At the RPBE on rescaled r2SCAN geometries level, an unsupported 1.1-nm-thick nanosheet with (100) faces, made of cubic cobalt monosilicide (space group #198) (20 atomic layers, both faces Co/Si-terminated and cut 0.87 Å above the next Co/Si layer, with 5.2 O atoms/nm² adsorbed in an ordered layer on the top face, in a competing spin state with moments of up to 0.72 μB that sum to 1.26 μB) shows an energy per 21-atom cell above the magnetic state with local moments of up to 0.71 μB totaling 1.64 μB of 0.003 eV. According to r2SCAN-D4//ωB97X-D3(BJ), the gas-phase dissociation O2CH → CO2 + H (parent molecule: the neutral radical of the formato ligand) (remark: not checked against measurements) has a bond dissociation energy D_0 of -0.32 eV. According to r2SCAN+rVV10, the reaction O-H* + RuO4 → O-RuO3(OH)* at a full inhibitor layer of butyl(dimethylamino)dimethylsilane (bound by SiMe2(nBu)(NMe2) + H* → SiC6H15* + C2H7N; 2.1 per nm²), less one molecule per cell, on amorphous SiO2 with 4.1 OH per nm² (1.45 nm² cell) (remark: not checked against measurements; one patch of a glass that a learned potential made; the slab has a lower form) has a transition-state energy referenced to the reactants at infinite separation of 0.94 eV, an energy barrier with respect to the adsorbed state of 1.49 eV, an inhibitor-induced shift in transition-state energy (inhibited minus uninhibited surface, each at its best site) of 0.30 eV and a ΔE<sub>rxn</sub> (separated reactants → adsorbed products) of 0.81 eV. At the PBE0-D3(BJ)//ωB97X-D3(BJ) level, the gas-phase dissociative ionization e⁻ + La(OMe)2 → La(OMe) + OCH3⁺ (rearranged) + 2 e⁻ (remark: not checked against measurements) shows a 0 K thermochemical threshold energy of 11.90 eV. According to HSE, tetragonal V<sub>3</sub>B<sub>2</sub> (space group #127) (remark: not checked against measurements; this method has a lower state, which isn't used) has a ρ₀λ product along a (constant mean free path approximation) of 19.7 ×10⁻¹⁶ Ω m², a ρ₀λ product along c (constant mean free path approximation) of 10.5 ×10⁻¹⁶ Ω m² and a direction-averaged ρ₀λ product (constant mean free path approximation) of 15.3 ×10⁻¹⁶ Ω m². At the r2SCAN+rVV10//rev-vdW-DF2 level, CH<sub>3</sub>CH<sub>2</sub>OH* → CH<sub>3</sub>CH<sub>2</sub>O* + H* on Ir(111) precovered with 11.6 F/nm² (1.03 nm² cell) (remark: the same calculation in rev-vdW-DF2 missed its lab check on clean surfaces' barriers) shows an activation barrier relative to the adsorbed reactant of 1.74 eV, an E<sub>a</sub>,rev (from separately adsorbed products) of 0.92 eV and a ΔE<sub>TS</sub> relative to the clean surface (gas-phase reference for both) of -0.58 eV. At the ωB97X-D3(BJ) level, an intermediate of the gas-phase oxidative addition Rh(acac) + H2 → RhH2(acac) (triplet, with both the old and the new bonds; acac: acetylacetonate) shows a H–H distance (breaking bond) of 0.87 Å, a MBO of the breaking H–H bond of 0.61, a Rh–H bond length (shorter bond formed by the reaction) of 1.71 Å, a bond order from Mayer analysis of the shorter Rh–H bond formed on going from reactants to products of 0.39, a r(Rh–H) for the longer of the bonds formed in the reaction of 1.72 Å and a Mayer bond order (MBO) of the longer Rh–H bond made in the reaction of 0.41. According to PBE0-D3(BJ)//ωB97X-D3(BJ), the gas-phase dissociative electron attachment e⁻ + Ru(acac)2(CO) → Ru(acac)(CO) + acac⁻ (acac: acetylacetonato) (remark: not checked against measurements) has a 0 K thermochemical threshold energy of 1.04 eV. At the r2SCAN+rVV10 level, the reaction Zr-O + H2 → Zr-H + H-O of one molecule with one Zr-O bond in non-crystalline ZrO<sub>2</sub> (at one 2.16 Å bond picked for a low product, with the attacked Zr bonded to 6 O, and the leaving O to 3 Zr at angles of 101° and 102° to the bond) (remark: a learned potential made the glass; other bonds change too; includes a lasting rearrangement of the glass) shows a ΔZPE of the pre-reaction complex (vs. free molecule + bare glass) of 0.21 eV. At the HSE06 on r2SCAN+rVV10 geometries level, an M-phase (P21/c) Hf<sub>0.5</sub>Zr<sub>0.5</sub>O<sub>2</sub> (001) film with 6 layers of metal ions and vacuum on both sides (Hf and Zr in alternate planes, with 2 HF taken up on each face per 27 Å² cell) (remark: not checked against measurements; sensitive to the arrangement of H; the k-mesh can miss a band edge) shows an electron affinity from the bulk band edge for the surface with the higher vacuum level of 3.38 eV and an EA (bulk band edge, lower-vacuum-level surface) of 2.08 eV. According to GGA-PBEsol, the band of the Ge-H stretch of GeH bonded to three Ge (3 modes per cell) at the reacting site after the step Ge-H* + Hf(NMe2)4 → Ge-Hf(NMe2)3* + HNMe2 on H-terminated Ge(100)-(2×1) (one H per dimer atom) (1.3 nm² cell) (remark: the product may have lower forms) has an average length of the bonds undergoing the stretching vibration of 1.555 Å. At the binary-encounter-Bethe (BEB) theory on Hartree-Fock orbitals with an ωB97M-V threshold level, gaseous BH2(NHtBu) (name: (tert-butylamino)borane) (remark: not checked against measurements) shows a k<sub>iz</sub> (Maxwellian, T<sub>e</sub> = 2 eV) of 2.1e-16 m³/s, a k<sub>iz</sub> (Maxwellian, T<sub>e</sub> = 3 eV) of 2.1e-15 m³/s, a k<sub>iz</sub> (Maxwellian, T<sub>e</sub> = 5 eV) of 1.6e-14 m³/s and a k<sub>iz</sub> (Maxwellian, T<sub>e</sub> = 10 eV) of 9.3e-14 m³/s.